DFT results

crystal; symmetry; case; method; remark; ⁶⁹Ga isotropic hyperfine coupling [MHz]; anisotropic part (A∥ − a_iso)/2 of the ⁶⁹Ga hyperfine interaction [MHz]
wurtzite gallium nitride; -; interstitial Be complexed with a B substitutional on Ga, charge +1, spin 1/2, about Cs symmetry, nucleus: Ga with 4 N at 1.93 to 2.08 Å, 2.5 Å from the atom with the most spin, mean of 2 alike; PBEsol on HSE06 geometries; "this charge is never the stable one; the isotropic part lacks core polarization"; -33.0; 9.43
monoclinic ZrO2; P21/c; Ga on Zr's site next to Si on Zr's site, charge 0, spin 1/2, about C1 symmetry, nucleus: Ga with 6 O at 1.92 to 2.10 Å, part of the defect, 4.93 Å from the atom with the most spin; HSE06; "a lower, rearranged state exists; the isotropic part lacks core polarization"; 0.23; 0.25
ZB gallium arsenide; -; Si substitutional on As complexed with a Si substitutional on As, charge -1, spin 1/2, about C2v symmetry, nucleus: Ga with 1 Si at 2.38 Å and 3 As at 2.46 to 2.48 Å, 2.38 Å from the atom with the most spin, mean of 4 alike; DD-PBE0 on HSE06 geometries; "probably depends on the cell's size; the isotropic part lacks core polarization"; -21.7; -0.55
corundum (alumina); -; O vacancy complexed with a Ga substitutional on Al, charge +1, spin 1/2, about C1 symmetry, nucleus: Ga with 5 O at 1.90 to 2.06 Å, part of the defect and with the most spin; HSE06; "this charge is never the stable one; the isotropic part lacks core polarization"; 1277; 56.2
beta-gallium oxide; C2/m, no. 12; Li substitutional on Ga complexed with a Li substitutional on Ga, charge -1, spin 1/2, on the Ga site with 4 O at a mean 1.84 Å and the Ga site with 4 O at a mean 1.84 Å, about C2 symmetry, nucleus: Ga with 6 O at 1.92 to 2.11 Å, 4.46 Å from the atom with the most spin, mean of 2 alike; DD-PBE0 on HSE06 geometries; the isotropic part lacks core polarization; -1.93; 0.15
zinc-blende gallium phosphide; F-43m, no. 216; Au substitutional on Ga, charge +1, spin 3/2, about Td symmetry, nucleus: Ga with 4 P at 2.36 Å, 6.67 Å from the atom with the most spin, mean of 12 alike; DD-PBE0 on HSE06 geometries; "the ground state is unsure; the isotropic part lacks core polarization"; -3.42; -0.10
4H-SiC; P63mc; B on C's site next to Ga on Si's site, 4H polytype, charge -1, spin 1/2, on the hexagonal site of Si and the quasi-cubic site of C, about Cs symmetry, nucleus: Ga with 3 C at 1.98 Å and 1 B at 2.12 Å, part of the defect, 2.12 Å from the atom with the most spin; r2SCAN on HSE06 geometries; "the isotropic part lacks core polarization; in a test radical the isotropic part was over 25% off the all-electron value"; 49.0; 76.9